Simulation summary

Compound; Case; Theory; Mean bond length from Mg to the ligand's phosphoryl O [Å]; Mean bond length from Mg to water [Å]; Number of hydrogen bonds donated to the outer waters; Number of hydrogen bonds accepted from the outer waters
[Mg(HPO4)(H2O)5] species in an aqueous medium; "octahedral, singlet, ligand bound by 1 phosphoryl O, protonated at phosphoryl O; ligand, in any protonation state: phosphate"; B3LYP-D4/C-PCM with 12 explicit outer waters; 2.052; 2.119; 9; 7
[Mg(C2H6O7P2)(H2O)4] species in an aqueous medium; "octahedral, singlet, ligand bound by 2 phosphoryl O, protonated at alcohol O and phosphoryl O ×2; ligand, in any protonation state: 1-hydroxyethane-1,1-diphosphonate"; B3LYP-D4/C-PCM with 12 explicit outer waters; 2.070; 2.111; 7; 9